Relaxed structures from a DFT study of Sb at the coincidence interface of Mo(001) with TiN(001)

They can include metastable forms and reference structures, such as a clean host or a free molecule. Learned potentials proposed many of the starting structures, and made any amorphous part.

A periodic cell (Mo73N36SbTi36), relaxed in r2SCAN with the first 26 atoms held:
146
Lattice="6.3013 6.3013 0 -6.3013 6.3013 0 -0.3913 -0.3913 23.6406" pbc="T T T"
Ti 0.128 2.231 19.224
N -2.032 6.373 19.151
Ti 2.118 4.221 19.257
N -4.114 4.291 19.339
Ti 0.077 6.375 19.267
Ti -2.03 8.482 19.267
Ti 2.101 8.51 19.252
Ti 0.106 10.506 19.252
Ti -2.035 4.213 19.351
N 0.045 4.298 19.352
N 4.235 4.281 19.358
N 2.178 6.338 19.358
Ti -4.191 6.37 19.351
Ti 4.269 6.372 19.354
N 0.043 8.448 19.354
N -4.107 8.45 19.352
N 0.029 0.049 19.465
N -2.054 2.132 19.465
Mo -3.588 4.816 21.495
Mo -0.289 4.812 21.5
Mo 2.977 5.08 21.509
Mo -3.592 8.115 21.5
Mo -0.277 8.128 21.508
Mo -0.518 1.585 21.584
Mo 3.044 7.966 21.555
Mo -0.438 11.449 21.555
Mo 0.064 2.175 0.975
Mo -3.09 5.32 0.961
Mo 0.052 5.325 0.957
Mo 3.19 5.3 0.963
Mo -3.084 8.463 0.958
Mo 0.044 8.456 0.96
Mo 3.188 8.471 0.98
Mo 0.061 11.598 0.979
Mo -1.525 3.747 2.504
Mo 1.628 3.742 2.497
Mo -4.666 6.888 2.497
Mo -1.521 6.892 2.483
Mo 1.621 6.888 2.505
Mo -1.526 10.034 2.502
Mo 1.624 10.038 2.509
Mo 4.775 6.888 2.552
Mo 0.051 2.168 4.085
Mo -3.1 5.317 4.1
Mo 0.051 5.324 4.102
Mo 3.197 5.316 4.105
Mo -3.092 8.469 4.104
Mo 0.051 8.464 4.117
Mo 3.192 8.466 4.112
Mo 0.048 11.606 4.112
Mo -1.533 3.747 5.632
Mo 1.637 3.756 5.638
Mo -4.675 6.888 5.615
Mo -1.528 6.891 5.647
Mo 1.627 6.89 5.669
Mo 4.759 6.879 5.656
Mo -1.523 10.042 5.664
Mo 1.625 10.043 5.653
Mo 0.027 2.191 7.139
Mo -3.088 5.306 7.218
Mo -3.063 8.471 7.243
Mo 0.05 8.465 7.245
Mo 0.047 11.583 7.244
Mo 3.199 5.316 7.251
Mo 0.054 5.356 7.251
Mo 3.164 8.463 7.25
Mo -4.815 7.035 8.572
Mo -1.403 3.623 8.721
Mo 1.5 3.62 8.725
Mo 4.901 7.019 8.729
Mo -1.582 6.81 8.786
Mo -1.631 10.148 8.825
Mo 1.711 10.102 8.781
Mo 1.731 6.787 8.856
Mo 0.066 8.46 10.019
Mo 0.005 2.207 10.514
Mo 0.055 5.744 10.663
Mo -2.628 8.544 10.686
Mo 2.776 8.47 10.662
Mo -0.023 11.147 10.691
Sb -3.901 6.117 10.751
Mo -2.069 4.28 11.029
Mo 2.287 4.393 11.002
Mo 4.127 6.232 11.008
Ti 0.063 8.463 12.575
N 0.05 6.35 12.846
N 0.07 2.142 12.884
N -2.049 8.465 12.852
N 2.171 8.469 12.861
N 0.054 10.57 12.868
Ti 0.085 0.105 13.002
Ti -1.974 2.147 12.988
Ti 2.111 2.133 13.009
Ti 0.072 4.19 12.989
Ti -4.192 4.259 13.008
N 2.16 4.267 13.036
Ti -2.039 6.41 12.997
Ti 2.1 6.423 13.018
N 4.254 6.36 13.04
Ti -1.994 10.515 13.016
N -2.034 4.252 13.055
N -4.162 6.377 13.164
Ti 0.059 6.386 15.043
Ti -2.015 8.461 15.041
N 0.06 8.462 15.036
N -2.05 2.16 15.097
Ti 0.061 2.158 15.115
N -4.141 4.256 15.083
Ti -2.042 4.256 15.058
N 0.057 4.269 15.085
Ti 2.155 4.26 15.073
N 4.26 4.263 15.08
N -6.248 6.349 15.107
Ti -4.144 6.356 15.137
N -2.038 6.359 15.054
N 2.159 6.364 15.077
Ti 4.26 6.366 15.076
N -4.13 8.465 15.092
Ti 2.134 8.467 15.07
Ti 0.06 10.536 15.066
N 0.056 2.16 17.196
N -2.044 4.248 17.212
Ti -4.125 4.27 17.202
Ti 0.04 4.281 17.203
N 2.159 4.263 17.189
Ti 4.26 4.29 17.209
N -4.155 6.36 17.244
Ti -2.04 6.354 17.198
N 0.066 6.366 17.184
Ti 2.182 6.364 17.198
N 4.261 6.367 17.23
Ti -4.123 8.447 17.203
N -2.038 8.47 17.183
Ti 0.047 8.45 17.207
N 2.158 8.461 17.186
N 0.059 10.561 17.185
Ti 0.034 0.056 17.256
Ti -2.046 2.141 17.254
Mo -1.916 6.495 22.933
Mo 1.24 3.346 22.979
Mo -1.911 3.37 23.016
Mo -5.04 6.498 23.015
Mo 1.221 6.5 22.977
Mo -1.909 9.629 22.978
Mo 1.23 9.639 22.985
Mo 4.38 6.489 23.166

A slab (Mo73N36SbTi36), relaxed in r2SCAN with the first 26 atoms held:
146
Lattice="6.3013 6.3013 0 -6.3013 6.3013 0 0 0 35.49" pbc="T T F"
Ti 0.128 2.231 12.841
N -2.032 6.373 12.768
Ti 2.118 4.221 12.874
Ti 0.077 6.375 12.884
Ti -2.03 8.482 12.884
Ti 2.101 8.51 12.869
Ti 0.106 10.506 12.869
Ti -2.035 4.213 12.968
N -4.114 4.291 12.956
N 0.045 4.298 12.969
N 4.235 4.281 12.975
N 2.178 6.338 12.975
Ti -4.191 6.37 12.968
Ti 4.269 6.372 12.971
N 0.043 8.448 12.971
N -4.107 8.45 12.969
N 0.029 0.049 13.082
N -2.054 2.132 13.082
Mo -3.588 4.816 15.112
Mo -0.289 4.812 15.117
Mo 2.977 5.08 15.126
Mo -3.592 8.115 15.117
Mo -0.277 8.128 15.126
Mo -0.518 1.585 15.201
Mo 3.044 7.966 15.172
Mo -0.438 11.449 15.172
N 0.052 2.156 6.526
N -2.043 4.259 6.495
N 2.16 4.264 6.509
N -4.146 6.362 6.495
N 0.057 6.361 6.499
N 4.257 6.362 6.512
N -2.044 8.463 6.498
N 2.162 8.458 6.517
N 0.053 10.567 6.517
Ti 0.056 0.06 6.684
Ti -2.044 2.161 6.684
Ti 2.158 2.159 6.675
Ti -4.143 4.262 6.677
Ti 0.054 4.263 6.675
Ti 4.256 4.261 6.679
Ti -2.045 6.361 6.652
Ti 2.158 6.36 6.679
Ti 0.056 8.46 6.673
N -2.045 6.361 8.646
N 0.056 0.06 8.691
N -2.043 2.16 8.691
Ti 0.06 2.164 8.717
N 2.158 2.157 8.674
N -4.142 4.264 8.68
Ti -2.045 4.257 8.668
N 0.053 4.262 8.674
Ti 2.15 4.254 8.69
N 4.259 4.261 8.679
Ti -4.149 6.361 8.668
Ti 0.061 6.362 8.677
N 2.157 6.362 8.679
Ti 4.259 6.363 8.692
Ti -2.043 8.465 8.676
N 0.055 8.46 8.669
Ti 2.152 8.468 8.702
Ti 0.063 10.557 8.701
Ti 0.039 0.058 10.832
Ti -2.046 2.143 10.833
N 0.057 2.161 10.809
N -2.043 4.249 10.832
Ti -4.121 4.285 10.791
Ti 0.038 4.279 10.782
N 2.155 4.259 10.808
Ti 4.254 4.294 10.808
Ti -2.057 6.348 10.798
N -4.156 6.362 10.831
N 0.064 6.363 10.81
Ti 2.19 6.358 10.807
Ti -4.126 8.443 10.782
N -2.042 8.47 10.81
Ti 0.046 8.452 10.77
N 2.158 8.463 10.813
N 0.058 10.563 10.813
N 4.263 6.367 10.853
Mo 1.243 3.346 16.614
Mo -1.914 6.49 16.565
Mo 1.224 6.498 16.614
Mo -1.906 9.628 16.615
Mo 1.232 9.637 16.626
Mo -1.909 3.365 16.655
Mo -5.04 6.496 16.655
Mo 4.383 6.486 16.808
Mo -3.48 4.924 18.234
Mo -0.337 4.93 18.23
Mo 2.802 4.907 18.235
Mo -3.475 8.069 18.229
Mo -0.344 8.062 18.227
Mo 2.795 8.079 18.247
Mo -0.327 11.202 18.249
Mo -0.325 1.78 18.256
Mo 1.24 3.342 19.794
Mo -1.912 3.351 19.808
Mo -5.054 6.492 19.81
Mo -1.911 6.494 19.769
Mo 1.231 6.49 19.795
Mo -1.915 9.636 19.794
Mo 1.238 9.643 19.81
Mo 4.39 6.492 19.854
Mo -0.335 1.77 21.387
Mo -3.487 4.92 21.38
Mo -0.337 4.921 21.381
Mo 2.813 4.917 21.386
Mo -3.486 8.069 21.378
Mo -0.339 8.068 21.374
Mo 2.814 8.071 21.382
Mo -0.334 11.219 21.387
Mo 1.239 3.341 22.941
Mo -1.913 6.492 22.947
Mo -1.915 3.34 22.965
Mo -5.064 6.486 22.977
Mo 1.24 6.496 22.977
Mo 4.39 6.492 22.974
Mo -1.909 9.643 22.961
Mo 1.239 9.64 22.983
Mo -0.349 1.768 24.525
Mo -3.488 4.906 24.527
Mo -0.344 4.936 24.53
Mo 2.819 4.932 24.529
Mo -3.472 8.068 24.525
Mo -0.327 8.073 24.511
Mo 2.803 8.073 24.511
Mo -0.333 11.206 24.525
Mo -1.932 3.33 26.12
Mo 1.237 3.357 26.064
Mo -5.062 6.476 26.139
Mo -1.898 6.486 26.123
Mo 4.376 6.483 26.135
Mo -1.893 9.63 26.118
Mo 1.238 6.514 26.177
Mo 1.24 9.64 26.191
Mo -0.474 8.041 27.523
Mo 2.935 8.045 27.519
Mo -0.31 1.832 27.602
Mo -0.279 4.834 27.598
Mo 2.744 4.827 27.598
Mo -3.453 5.04 27.576
Mo -3.51 8.131 27.602
Mo -0.349 11.319 27.571
Mo 1.236 3.286 28.994
Sb -5.066 6.547 29.366

A slab (Mo74N36SbTi36), relaxed in r2SCAN with the first 26 atoms held:
147
Lattice="6.3013 6.3013 0 -6.3013 6.3013 0 0 0 35.49" pbc="T T F"
Ti 0.128 2.231 12.841
N -2.032 6.373 12.768
Ti 2.118 4.221 12.874
Ti 0.077 6.375 12.884
Ti -2.03 8.482 12.884
Ti 2.101 8.51 12.869
Ti 0.106 10.506 12.869
Ti -2.035 4.213 12.968
N -4.114 4.291 12.956
N 0.045 4.298 12.969
N 4.235 4.281 12.975
N 2.178 6.338 12.975
Ti -4.191 6.37 12.968
Ti 4.269 6.372 12.971
N 0.043 8.448 12.971
N -4.107 8.45 12.969
N 0.029 0.049 13.082
N -2.054 2.132 13.082
Mo -3.588 4.816 15.112
Mo -0.289 4.812 15.117
Mo 2.977 5.08 15.126
Mo -3.592 8.115 15.117
Mo -0.277 8.128 15.126
Mo -0.518 1.585 15.201
Mo 3.044 7.966 15.172
Mo -0.438 11.449 15.172
N 0.051 2.156 6.526
N -2.043 4.259 6.495
N 2.16 4.264 6.509
N -4.146 6.362 6.495
N 0.057 6.362 6.499
N 4.257 6.362 6.512
N -2.044 8.463 6.498
N 2.162 8.459 6.517
N 0.053 10.567 6.517
Ti 0.056 0.06 6.684
Ti -2.044 2.161 6.684
Ti 2.157 2.159 6.675
Ti -4.143 4.262 6.677
Ti 0.054 4.263 6.675
Ti 4.257 4.26 6.678
Ti -2.045 6.362 6.652
Ti 2.158 6.36 6.679
Ti 0.056 8.46 6.673
N -2.045 6.361 8.646
N 0.056 0.06 8.691
N -2.043 2.16 8.691
Ti 0.06 2.164 8.717
N 2.158 2.157 8.674
N -4.142 4.264 8.68
Ti -2.045 4.257 8.668
N 0.053 4.263 8.674
Ti 2.15 4.254 8.69
N 4.259 4.261 8.678
Ti -4.149 6.361 8.668
Ti 0.061 6.362 8.676
N 2.157 6.363 8.679
Ti 4.259 6.363 8.691
Ti -2.043 8.465 8.676
N 0.055 8.46 8.669
Ti 2.151 8.468 8.702
Ti 0.062 10.557 8.701
Ti 0.039 0.058 10.831
Ti -2.046 2.143 10.833
N 0.057 2.162 10.809
N -2.043 4.249 10.831
Ti -4.121 4.285 10.79
Ti 0.038 4.279 10.782
N 2.155 4.259 10.807
Ti 4.254 4.294 10.809
Ti -2.058 6.348 10.799
N -4.156 6.362 10.831
N 0.064 6.363 10.81
Ti 2.19 6.358 10.807
Ti -4.126 8.443 10.781
N -2.042 8.47 10.81
Ti 0.047 8.452 10.77
N 2.158 8.463 10.813
N 0.058 10.563 10.813
N 4.263 6.367 10.853
Mo 1.243 3.35 16.612
Mo -1.913 6.494 16.564
Mo 1.225 6.501 16.615
Mo -1.906 9.631 16.611
Mo 1.233 9.64 16.625
Mo -1.908 3.368 16.652
Mo -5.039 6.499 16.651
Mo 4.384 6.49 16.806
Mo -3.479 4.927 18.234
Mo -0.336 4.932 18.229
Mo 2.803 4.909 18.233
Mo -3.473 8.071 18.231
Mo -0.342 8.065 18.229
Mo 2.798 8.082 18.248
Mo -0.325 11.204 18.25
Mo -0.323 1.782 18.258
Mo -1.909 3.357 19.801
Mo 1.242 3.351 19.791
Mo -5.052 6.498 19.797
Mo -1.909 6.501 19.767
Mo 1.233 6.497 19.797
Mo -1.912 9.642 19.786
Mo 1.24 9.649 19.807
Mo 4.392 6.499 19.852
Mo -0.335 1.775 21.394
Mo -3.482 4.922 21.381
Mo -0.333 4.925 21.379
Mo 2.815 4.92 21.384
Mo -3.481 8.073 21.385
Mo -0.336 8.072 21.377
Mo 2.816 8.074 21.386
Mo -0.334 11.222 21.389
Mo 1.242 3.356 22.941
Mo -5.061 6.501 22.947
Mo -1.908 6.502 22.947
Mo -1.909 9.653 22.948
Mo -1.909 3.35 22.953
Mo 1.243 6.507 22.984
Mo 4.392 6.502 22.973
Mo 1.242 9.65 22.98
Mo -0.352 1.779 24.533
Mo -3.48 4.912 24.526
Mo -0.344 4.928 24.529
Mo 2.826 4.924 24.528
Mo -3.461 8.077 24.533
Mo -0.33 8.079 24.522
Mo 2.812 8.081 24.523
Mo -0.334 11.212 24.525
Mo 1.245 3.349 26.067
Mo -1.927 3.352 26.117
Mo -5.058 6.492 26.069
Mo -1.914 6.516 26.128
Mo 4.397 6.516 26.133
Mo -1.888 9.651 26.115
Mo 1.242 6.517 26.153
Mo 1.243 9.651 26.182
Mo 2.812 4.842 27.59
Mo -0.331 4.852 27.59
Mo -3.516 5.009 27.587
Mo -0.398 7.998 27.571
Mo 2.873 8.004 27.57
Mo -0.297 11.315 27.589
Mo -0.262 1.791 27.655
Mo -3.547 8.086 27.655
Mo 1.24 3.406 29.004
Mo -5.058 6.524 28.971
Sb 1.246 6.441 29.331

A slab (Mo73N36SbTi36), relaxed in r2SCAN with the first 26 atoms held:
146
Lattice="6.3013 6.3013 0 -6.3013 6.3013 0 0 0 35.49" pbc="T T F"
Ti 0.128 2.231 12.841
N -2.032 6.373 12.768
Ti 2.118 4.221 12.874
Ti 0.077 6.375 12.884
Ti -2.03 8.482 12.884
Ti 2.101 8.51 12.869
Ti 0.106 10.506 12.869
Ti -2.035 4.213 12.968
N -4.114 4.291 12.956
N 0.045 4.298 12.969
N 4.235 4.281 12.975
N 2.178 6.338 12.975
Ti -4.191 6.37 12.968
Ti 4.269 6.372 12.971
N 0.043 8.448 12.971
N -4.107 8.45 12.969
N 0.029 0.049 13.082
N -2.054 2.132 13.082
Mo -3.588 4.816 15.112
Mo -0.289 4.812 15.117
Mo 2.977 5.08 15.126
Mo -3.592 8.115 15.117
Mo -0.277 8.128 15.126
Mo -0.518 1.585 15.201
Mo 3.044 7.966 15.172
Mo -0.438 11.449 15.172
N 0.052 2.156 6.526
N -2.043 4.259 6.495
N 2.16 4.264 6.509
N -4.146 6.362 6.495
N 0.057 6.362 6.499
N 4.258 6.362 6.512
N -2.044 8.463 6.498
N 2.162 8.458 6.517
N 0.053 10.567 6.517
Ti 0.056 0.059 6.684
Ti -2.045 2.161 6.684
Ti 2.158 2.158 6.675
Ti -4.143 4.263 6.677
Ti 0.055 4.263 6.675
Ti 4.256 4.261 6.678
Ti -2.045 6.361 6.652
Ti 2.158 6.36 6.679
Ti 0.055 8.46 6.673
N -2.045 6.361 8.646
N 0.056 0.06 8.691
N -2.043 2.16 8.691
Ti 0.06 2.165 8.718
N 2.158 2.157 8.674
N -4.142 4.264 8.68
Ti -2.045 4.257 8.668
N 0.053 4.263 8.674
Ti 2.15 4.254 8.69
N 4.259 4.261 8.678
Ti -4.149 6.361 8.668
Ti 0.061 6.362 8.676
N 2.157 6.363 8.679
Ti 4.259 6.363 8.691
Ti -2.043 8.466 8.676
N 0.055 8.46 8.669
Ti 2.151 8.468 8.702
Ti 0.062 10.557 8.701
Ti 0.039 0.058 10.831
Ti -2.046 2.144 10.833
N 0.057 2.162 10.809
N -2.044 4.249 10.831
Ti -4.121 4.285 10.79
Ti 0.038 4.279 10.782
N 2.156 4.259 10.807
Ti 4.254 4.294 10.809
Ti -2.057 6.348 10.798
N -4.156 6.362 10.831
N 0.064 6.363 10.81
Ti 2.19 6.358 10.807
Ti -4.126 8.443 10.781
N -2.042 8.47 10.81
Ti 0.046 8.452 10.768
N 2.158 8.463 10.813
N 0.058 10.563 10.813
N 4.263 6.367 10.853
Mo 1.239 3.345 16.613
Mo -1.916 6.489 16.561
Mo 1.221 6.497 16.609
Mo -1.909 9.625 16.606
Mo 1.229 9.636 16.619
Mo -1.912 3.364 16.651
Mo -5.043 6.494 16.651
Mo 4.38 6.486 16.805
Mo -3.486 4.923 18.235
Mo -0.342 4.926 18.227
Mo 2.796 4.903 18.233
Mo -3.481 8.065 18.228
Mo -0.348 8.057 18.236
Mo 2.792 8.075 18.245
Mo -0.332 11.199 18.248
Mo -0.33 1.775 18.257
Mo -1.919 3.347 19.801
Mo 1.233 3.338 19.791
Mo -5.063 6.488 19.798
Mo -1.918 6.491 19.763
Mo 1.224 6.486 19.791
Mo -1.921 9.632 19.782
Mo 1.231 9.639 19.799
Mo 4.383 6.488 19.852
Mo -0.349 1.764 21.39
Mo -3.496 4.913 21.387
Mo -0.348 4.917 21.378
Mo 2.802 4.91 21.389
Mo -3.493 8.062 21.38
Mo -0.346 8.062 21.407
Mo 2.805 8.064 21.381
Mo -0.346 11.209 21.388
Mo 1.227 3.338 22.948
Mo -5.076 6.483 22.949
Mo -1.923 6.488 22.936
Mo -1.923 9.636 22.942
Mo -1.928 3.336 22.957
Mo 1.224 6.493 22.968
Mo 4.375 6.485 22.973
Mo 1.222 9.631 22.97
Mo -0.371 1.761 24.53
Mo -3.497 4.898 24.51
Mo -0.356 4.921 24.517
Mo 2.801 4.923 24.509
Mo -3.482 8.061 24.515
Mo 2.797 8.061 24.499
Mo -0.357 11.201 24.516
Mo -0.339 8.059 24.581
Mo 1.221 3.333 26.078
Mo -5.081 6.484 26.078
Mo -1.952 6.455 26.084
Mo 1.254 6.46 26.133
Mo -1.951 9.666 26.085
Mo 1.255 9.659 26.132
Mo -1.938 3.325 26.16
Mo 4.363 6.496 26.161
Mo 2.901 8.06 27.525
Mo -0.276 1.765 27.641
Mo -0.304 4.836 27.603
Mo 2.737 4.802 27.601
Mo -3.559 5.011 27.605
Mo -0.301 11.289 27.602
Mo -3.569 8.056 27.672
Sb -0.408 8.059 27.926
Mo 1.225 3.352 28.989
Mo -5.07 6.468 28.985

A slab (Mo74N36SbTi36), relaxed in r2SCAN with the first 26 atoms held:
147
Lattice="6.3013 6.3013 0 -6.3013 6.3013 0 0 0 35.49" pbc="T T F"
Ti 0.128 2.231 12.841
N -2.032 6.373 12.768
Ti 2.118 4.221 12.874
Ti 0.077 6.375 12.884
Ti -2.03 8.482 12.884
Ti 2.101 8.51 12.869
Ti 0.106 10.506 12.869
Ti -2.035 4.213 12.968
N -4.114 4.291 12.956
N 0.045 4.298 12.969
N 4.235 4.281 12.975
N 2.178 6.338 12.975
Ti -4.191 6.37 12.968
Ti 4.269 6.372 12.971
N 0.043 8.448 12.971
N -4.107 8.45 12.969
N 0.029 0.049 13.082
N -2.054 2.132 13.082
Mo -3.588 4.816 15.112
Mo -0.289 4.812 15.117
Mo 2.977 5.08 15.126
Mo -3.592 8.115 15.117
Mo -0.277 8.128 15.126
Mo -0.518 1.585 15.201
Mo 3.044 7.966 15.172
Mo -0.438 11.449 15.172
Sb 0.053 10.566 4.495
N 0.05 2.161 6.53
N -2.041 4.262 6.496
N 2.156 4.267 6.514
N -4.137 6.376 6.529
N 0.056 6.362 6.499
N 4.245 6.375 6.542
N -2.057 8.455 6.533
Ti 0.053 0.122 6.617
Ti -4.089 4.268 6.618
Ti 4.198 4.266 6.613
Ti 0.051 8.406 6.612
N 2.171 8.451 6.555
N 0.053 10.568 6.637
Ti -2.054 2.16 6.686
Ti 0.051 4.268 6.687
Ti -2.051 6.368 6.656
Ti 2.162 6.37 6.682
Ti -4.138 8.457 6.678
N -2.046 6.363 8.649
N 0.055 0.062 8.672
N -2.046 2.161 8.691
Ti 0.059 2.161 8.728
N 2.158 2.158 8.676
N -4.145 4.265 8.663
Ti -2.046 4.258 8.677
N 0.054 4.261 8.681
Ti 2.152 4.255 8.701
N 4.257 4.264 8.66
Ti -4.157 6.355 8.668
Ti 0.06 6.366 8.684
N 2.156 6.365 8.681
Ti 4.265 6.357 8.689
Ti -2.036 8.476 8.675
N 0.055 8.464 8.652
Ti 2.142 8.478 8.703
Ti 0.058 10.562 8.702
Ti 0.037 0.059 10.843
Ti -2.047 2.141 10.835
N 0.057 2.162 10.812
N -2.045 4.249 10.835
Ti -4.116 4.286 10.802
Ti 0.034 4.284 10.768
N 2.156 4.259 10.81
Ti 4.252 4.297 10.821
Ti -2.058 6.349 10.8
N -4.159 6.362 10.834
N 0.064 6.365 10.812
Ti 2.192 6.36 10.81
Ti -4.125 8.442 10.783
Ti 0.045 8.448 10.782
N -2.042 8.473 10.813
N 2.158 8.465 10.815
N 0.056 10.565 10.795
N 4.264 6.367 10.855
Mo 1.243 3.35 16.615
Mo -1.912 6.494 16.564
Mo 1.225 6.501 16.615
Mo -1.905 9.631 16.611
Mo 1.233 9.639 16.627
Mo -1.908 3.368 16.653
Mo -5.038 6.498 16.652
Mo 4.384 6.49 16.806
Mo -3.478 4.929 18.234
Mo -0.336 4.935 18.23
Mo 2.803 4.911 18.234
Mo -3.473 8.072 18.232
Mo -0.342 8.065 18.228
Mo 2.797 8.083 18.247
Mo -0.323 1.783 18.258
Mo -0.325 11.205 18.251
Mo 1.242 3.349 19.794
Mo -1.908 3.357 19.804
Mo -5.052 6.498 19.8
Mo -1.91 6.5 19.769
Mo 1.234 6.496 19.797
Mo -1.912 9.642 19.789
Mo 1.24 9.649 19.807
Mo 4.393 6.498 19.854
Mo -0.333 1.775 21.393
Mo -3.483 4.925 21.382
Mo -0.334 4.926 21.381
Mo 2.815 4.922 21.385
Mo -3.483 8.075 21.384
Mo -0.338 8.074 21.376
Mo 2.817 8.076 21.384
Mo -0.333 11.224 21.391
Mo 1.241 3.352 22.943
Mo -5.061 6.499 22.945
Mo -1.911 3.349 22.96
Mo -1.908 6.5 22.95
Mo 1.242 6.503 22.978
Mo 4.392 6.5 22.976
Mo 1.241 9.648 22.98
Mo -1.909 9.652 22.955
Mo -0.355 1.777 24.529
Mo -3.481 4.911 24.529
Mo -0.338 4.943 24.527
Mo 2.817 4.939 24.526
Mo -3.461 8.075 24.529
Mo -0.325 8.075 24.511
Mo 2.806 8.077 24.512
Mo -0.336 11.211 24.528
Mo -1.93 3.342 26.143
Mo 1.242 3.362 26.066
Mo -5.059 6.49 26.066
Mo -1.889 6.511 26.14
Mo 4.37 6.511 26.144
Mo -1.887 9.642 26.137
Mo 1.241 6.519 26.177
Mo 1.242 9.634 26.178
Mo -0.464 8.077 27.526
Mo 2.934 8.078 27.524
Mo -0.266 4.838 27.594
Mo 2.747 4.825 27.595
Mo -3.551 5.021 27.595
Mo -3.57 8.076 27.648
Mo -0.264 11.325 27.596
Mo -0.243 1.78 27.65
Mo 1.24 3.369 28.993
Mo -5.058 6.489 28.991
